Calculated properties

Calculations on Au on Si's site next to Se on Si's site in diamond cubic Si (Fd-3m) (charge 0, spin 1/2, about Cs symmetry, nucleus: Si with 3 Si at 2.32 to 2.33 Å and 1 Au at 2.35 Å, 2.35 Å from the atom with the most spin) with hybrid DFT (HSE06) (remark: sensitive to the k-mesh) yield an atomic spin population (Voronoi partitioning) of 0.011 electrons, a PAW-sphere s spin population of the atom of -0.003 electrons, an integrated p spin density inside the atomic PAW sphere of -0.004 electrons and a d-orbital spin population in the atom's PAW sphere of 0.005 electrons.